Simulation summary

| Compound | Space group | System | Theory | Remark | Vacuum work function [eV] |
|---|---|---|---|---|---|
| La5Cu4Zn (110) | P4/mmm | 7.6 Å slab | HSEsol | - | 2.96 |
| ZrPd2Al5 (100) | I4/mmm | 10.2 Å slab | r2SCAN+D3(BJ)-ATM | - | 4.53 |
| V4MnAl | P4/mmm | (110) surface, 8.4 Å film | r2SCAN+rVV10 | - | 4.83 |
| Ba4PdAu | C2/c | (001) surface, 6.4 Å film | HSE | - | 2.30 |
| MnAu3 | P63/mmc | (0001) surface, 7.0 Å film | PBEsol+SOC | not the ground state | 4.97 |
| VWPd4 | P4/mmm | (110) surface, 7.7 Å film | r2SCAN+rVV10 | - | 4.66 |
| HfBiTe | R-3m | 2D slab, 1 layer thick | mBEEF | doubtful | 4.85 |
| IrInO4 (110) | I41md | 7.0 Å slab | r²SCAN | - | 6.21 |
| NiCu2Al (100) | I4/mmm | 3.5 Å slab | HSE | doubtful | 4.45 |
| ScRh4 | I4/m | (110) surface, 8.6 Å film | r²SCAN | - | 4.73 |
| GaAlAsSb (010) | Cm | 10.6 Å slab | r2SCAN+D3(BJ) | - | 4.45 |
| Ti5Te4 (101) | I4/m | 3.4 Å slab | vdW-DF3-opt1 | - | 4.48 |
| RuB (ruthenium monoboride) | - | (10-10)-oriented film, approx. thickness 12 Å, P instead of the outermost B | HSEsol | - | 5.26 |
| NbVB (001) | I4/mmm | 13.0 Å slab | r2SCAN+D3(BJ) | - | 3.62 |
| CaScSe2 (10-10) | R-3m | 6.8 Å slab | HSE | - | 3.73 |
| HfNb2Te6 | C2/m | sheet, 2 layers | LDA | - | 5.07 |
| La4HfAs5 (100) | I4 | 4.7 Å slab | HSE | - | 3.12 |
| Mg2B | P-3m1 | (11-20) surface, 6.3 Å film | HSE | - | 3.66 |
| NiAgCu2 | I4/mmm | (100) surface, 5.6 Å film | HSE | doubtful: the k-mesh, or the interpolation on it, may be too coarse | 4.31 |
| Y3FeAg (010) | P21/m | 7.6 Å slab | SG4 | - | 2.69 |
| Ti4GaSn | P-6m2 | (11-20) surface, 4.6 Å film | HSE | - | 4.26 |
| YGa4 (100) | Imma | 8.8 Å slab | GGA-PBEsol | - | 3.99 |
| LaIrAl2 (001) | Cmcm | 3.7 Å slab | vdW-DF-C09 | - | 3.34 |
| Hf2FeIn (110) | P4/mmm | 6.4 Å slab | WC | - | 3.76 |